Formula; Space group; System; Theory; Remark; Binding energy (positive if they attract) (P_Si(+1) + v_O(+2) → P_Si–v_O(+3)) [eV]
alpha-quartz silicon dioxide; #154; (V_O + P_Si) complex; PBE0; P_Si–v_O(+3) may not be converged; -2.20